1. Pb4SSeTe2 in Pmmm: PET-OMAD-S (machine-learned potential) volume 31 Å³ per atom